First-principles data

r2SCAN gives Ta5Hg (No. 123) a softest optical mode frequency at q = 0 (negative if unstable) of 43.32 1/cm.
HSE06 predicts that Sn2GeC9 (P3m1) has a softest optical mode frequency at q = 0 (negative if unstable) of -72.12 1/cm.
PBEsol predicts that KZn2BO3Cl2 (R32) has a computed direct gap E_g,dir of 4.199 eV.
LDA (VWN) predicts that Ti3Nb2Co (No. 123) has a density of states within about 0.4 eV of the Fermi energy of 1.251 states/eV per atom.
HISS gives ordered Mg0.5Zn0.5Te (No. 31) a computed direct gap E_g,dir of 3.028 eV.
SOGGA predicts that ZnSiAsP (No. 24) (remark: doubtful) has a mean clamped-ion dielectric constant of 11.91 and a mean long-wavelength refractive index of 3.451.
r2SCAN+rVV10 predicts that InPd (No. 194) has an average volume per atom of 19.9 Å3/atom.
r2SCAN+SOC predicts that Ag4SnBi (No. 123) has a density of states within about 0.2 eV of the Fermi energy of 0.330 states/eV per atom.
r2SCAN predicts that TiTa3N4 (No. 187) has an ab-plane electron-phonon resistivity at 300 K of 39.67 micro-ohm cm, a c-axis electron-phonon resistivity at 300 K of 474.0 micro-ohm cm, an electron-phonon coupling strength λ of 0.616 and a mean free path l_e of conduction electrons at 300 K of 3.445 nm.
LDA predicts that K2OsO2BrCl3 (Fmm2) has an average volume per atom of 21.6 Å3/atom.
BLYP predicts that VPt2 (Cmcm) has a computed band gap of 0.00 eV.
r2SCAN+SOC predicts that Ca3Ag2Al (P4/mmm) has an average volume per atom of 25.2 Å3/atom.
LDA predicts that BaIrF6 (R-3m) (-0.75% biaxial strain in the (11-20) plane) has a computed band gap of 0.00 eV.
EAM (force field) predicts that AuNi7 (No. 225) has a compression modulus of 168 GPa.
PBEsol predicts that YFe2GeSi (I4mm) (+0.75% biaxial strain in the (001) plane) has a density of states within about 0.2 eV of the Fermi energy of 0.947 states/eV per atom, a highest spin magnetic moment among all atomic sites of 0.000 μ_B, an E(ε) − E(0) of 0.883 meV atom⁻¹ and a mean in-plane normal stress in the tension-positive convention of 1.471 GPa.
PBEsol gives Cu3P (P6322) a density of states within about 0.2 eV of the Fermi energy of 0.380 states/eV per atom.